Computed values

1. ZnSe (F-43m) with Cu on 6.25% of the Zn sites (1.4×10²¹ cm⁻³), periodic array of neutral dopants, at the undoped r2SCAN lattice, no spin-orbit coupling: DFT-r2SCAN (remark: not checked against measurements) mean energy of the Cu d level in the valence band (above the valence band edge) -0.37 eV, bottom of the Cu d level in the valence band (above the valence band edge) -0.59 eV, top of the Cu d level in the valence band (above the valence band edge) -0.050 eV, filling of the Cu d level in the valence band 89 %, share on Cu of the Cu d level in the valence band 45 %